Calculated properties

FeIr₃Zn₂ in Cmmm, (0 1 0) surface, 19.0 Å film
functional: DFT-PBEsol
E_vac − EF: 5.18 eV

AgAl₃Pd in P3m1
functional: r2SCAN+SOC
N(E) within ~0.4 eV of EF: 0.188 states/eV per atom

Cu₃Pt in Pm-3m, substitutional Ti on the Pt site, 1 in 8
functional: DFT-r2SCAN
length of lattice vector a: 3.685 Å
average nearest-neighbor distance at the 12-coordinate dopant site: 2.600 Å
change in average atomic volume: 0.180 %

Ag₂NiO₂ in R-3m, substitutional N on the O site, 12.5% N
functional: mBEEF
N(E) within ~0.4 eV of EF: 0.282 states/eV per atom
spin polarization around the Fermi energy: 66.49 %
largest atomic spin magnetic moment: 1.174 μ_B

Fe₈N in I4/mmm, (1 0 1) surface, 12.4 Å film
functional: DFT-HSE06
remark: doubtful: it includes the strain energy of another functional's geometry
surface formation energy: 2.25 J/m^2

AsCuSe₂, (100) film, about 8 Å thick (on the ordered crystal's own axes), with P for the outermost As
functional: DFT-HSE06
ionization potential (IP): 5.60 eV

Ta3MnRu2, (110) film, about 9 Å thick, with Fe for the outermost Mn
functional: TASK
E_vac − EF: 4.32 eV

Ag₂BGaO₄ in I-4
functional: TASK
remark: doubtful
directional harmonic mean hole mass ⟨1/mh*⟩⁻¹: 3.120 m₀